Task: estimate the ωB97X-D3(BJ) result for gaseous BCl2(OPh)⁺ (doublet, cation of: dichloro(phenoxy)borane).
Answer: center-to-ligand d$_{min}$(B–Cl) 1.709 Å, maximum centre-to-ligand B–Cl distance 1.724 Å, distance between the boron and oxygen atoms 1.417 Å, ∠Cl–B–Cl 125 deg, smallest chlorine–boron–oxygen angle 116 deg and largest Cl–B–O bond angle 119 deg

Task: estimate the ωB97X-D3(BJ) result for gaseous BCl3(NH3)⁻ (doublet, in loosely held pieces, anion of: amminetrichloroboron) (remark: the ion is at best metastable).
Answer: B-Cl distance (min.) 1.848 Å and distance between the boron and nitrogen atoms 3.702 Å